DFT results

| Crystal | Symmetry | System | Method | Electronic DOS in a window of about ±0.4 eV centered on the Fermi energy [states/eV per atom] |
|---|---|---|---|---|
| Ni2InBi | P-6m2 | neutral In-on-Bi antisite (site 1 of 2), 36-atom cell | r²SCAN+SOC | 0.614 |